When N on O's site in SrMoO4 (P21/c) (site 4e at 0.34 0.6 0.01) is calculated with hybrid DFT (HSE06) (remark: further charges may be stable), the ε(+1/+3) − E_v is 1.93 eV, the E_c − ε(+1/+3) is 3.81 eV, the ε(-1/+1) − E_v is 2.51 eV and the E_c − ε(-1/+1) is 3.23 eV.
When the H interstitial in Mg3CdTe4 (P-43m) is calculated with DD-RSH-CAM, the ε(-1/+1) − E_v is 1.75 eV and the E_c − ε(-1/+1) is 1.59 eV.